elementary step *CH$_3$NCHC(CH$_2$)OH → *CH$_3$NCHC(CH$_2$)O + *H on the Ni/Si-terminated (010) facet of NiSi in the cell setting with b < a < c
functional: optB88-vdW//rev-vdW-DF2
remark: not checked against measurements
surface reaction energy ΔE, each adsorbate in its own cell: -0.91 eV